Computed values

P63/mcm Hf5Si3(10-10) on P63mc AlN(11-20) / r2SCAN+rVV10 / minimum interfacial distance 2.11 Å / interfacial dipole energy 0.617 eV
monolayer MoSe₂ contacted by Pb(111) / r2SCAN+rVV10 / ideal work of separation (unrelaxed) 0.441 J m-2 / interlayer spacing at the contact 3.31 Å / work function Φ of the contact 3.77 eV / change in vacuum level upon adsorption of the 2D material 0.508 eV
interface between V(110) and Sn-terminated Ti₂SnC(0001) / r2SCAN+rVV10 / work of interfacial separation per unit area 3.38 J m-2 / metal–substrate work of adhesion Wa (not exceeding 2σ_metal) 3.38 J m-2 / Young's contact angle 81.0 degrees / metal–substrate distance 2.37 Å
Sr₂BeSi₂O₇ (C2/c), (110) surface plane / r2SCAN meta-GGA / ionization potential 6.4 eV
Ti₅Si₄(100) deposited on BAs(111)A, lattice match 4 / r2SCAN+rVV10 (remark: this method failed a lab check: work of separation) / interface separation energy 3.04 J m-2
Fe(110)/ZnF₂(101) contact, lattice match 3 / r2SCAN+rVV10 with HSE06 band edges (remark: this method failed a lab check: a barrier's change between two metals on one substrate) / n-type Schottky barrier 1.71 eV / p-type Schottky barrier 4.45 eV
Mo₂Ni₃P (R-3m) / r2SCAN meta-GGA (remark: the magnetic order is undecided) / largest site-resolved magnetic moment 0.42 μ_B / volume magnetization μ0M 0.23 T / magnitude of the spin polarisation of the Fermi-level density of states 15 % / E(lowest non-FM order) − E(FM) 4 meV per magnetic atom
NbGa₃(101) deposited on CaO(100), lattice match 2 / r2SCAN+rVV10 (remark: this method failed a lab check: work of separation) / interface separation energy 0.832 J m-2
Li₂Se(110) on ZnTe(110) / r2SCAN+rVV10 with HSE06 band edges / valence-band edge of Li₂Se above that of ZnTe -1.47 eV / conduction-band edge of Li₂Se above that of ZnTe 0.174 eV
MgCl₂(0001) on AgGaS₂(110) / r2SCAN+rVV10 with HSE06 band edges / valence-band edge of MgCl₂ above that of AgGaS₂ -2.49 eV / conduction-band edge of MgCl₂ above that of AgGaS₂ 2.24 eV
Ir₃ZnGa₂ (P4/mmm), partner: Cu(111), face: (0 0 1) / r2SCAN+rVV10 / work of adhesion to Cu(111) (r2SCAN+rVV10) 4.36 J m-2 / wetting ratio Wad/2γ with Cu(111) (r²SCAN+rVV10) 1.17
Mn5Si3-type pentatitanium trisilicide / r2SCAN meta-GGA / density 4.38 g/cc / ΔE vs. competing phases -37 meV/atom / cohesive energy of the solid 5.48 eV atom⁻¹ / D(EF) 0.49 per eV per atom; vs expt.: density = 4.32 g/cm³ (hexagonal, X-ray density)
NbSi₂(10-10) deposited on BAs(110) / r2SCAN+rVV10 / minimum interfacial distance 2.10 Å / interfacial dipole energy -1.52 eV
ZrC/BAs(001) metal-semiconductor junction / r2SCAN meta-GGA / interfacial energy γ 0.781 J m-2
LuS(100)/AlInN₂(010) [wurtzite (10-10)] contact / r2SCAN+rVV10 with HSE06 band edges (remark: this method failed a lab check: a barrier's change between two metals on one substrate) / n-type Schottky barrier 0.393 eV / p-type Schottky barrier 2.12 eV
NaF(100) deposited on Rb₂PtS₂(001) / r2SCAN+rVV10 / interface separation energy 0.263 J m-2 / minimum interfacial distance 2.71 Å / interfacial dipole energy 0.567 eV